{"compound": "aqueous equilibrium [ZnF3(H2O)2]⁻ ⇌ [ZnF3(OH)]²⁻ + H2O + H⁺", "method": "ωB97M-V/C-PCM//B3LYP-D4 with no outer waters and a literature proton hydration energy", "remark": "the same calculation in ωB97M-V/SMD missed its lab check", "pKa value at 25 °C": 11.4}
{"compound": "ionization equilibrium CH₃N₅ ⇌ H⁺ + CH₂N₅⁻ (aqueous)", "system": "ligand, in any protonation state: 5-aminotetrazolate", "method": "PBE0-D3(BJ)/SMD//B3LYP-D4 with 12 explicit outer waters", "remark": "the method's mean absolute error on like measurements is 1.6 log units", "pKa value at 25 °C": 5.6}
{"compound": "aqueous-phase deprotonation step [Ce(SO₄)₂(H₂O)₅] → [Ce(SO₄)₂(OH)(H₂O)₃]⁻ + H₂O + H⁺", "system": "ligand, in any protonation state: sulfate", "method": "PBE0-D3(BJ)/SMD//B3LYP-D4 with no outer waters and a literature proton hydration energy", "remark": "the same calculation in ωB97M-V/SMD missed its lab check; the method's mean absolute error on like measurements is 4.1 log units", "pKa value at 25 °C": -1.0}
{"compound": "formation of [Cu(NH₂OH)(OH)(H₂O)₃]⁺(aq) from [Cu(NH₂OH)(H₂O)₅]²⁺(aq) with release of H⁺ and H₂O into solution", "system": "ligand, in any protonation state: hydroxylamine", "method": "ωB97M-V/SMD//B3LYP-D4 with 12 explicit outer waters", "remark": "this method missed its lab check; the method's mean absolute error on like measurements is 1.6 log units", "pKa value at 25 °C": 5.0, "Δ_rG° at 25 °C [kJ mol⁻¹]": 28.7}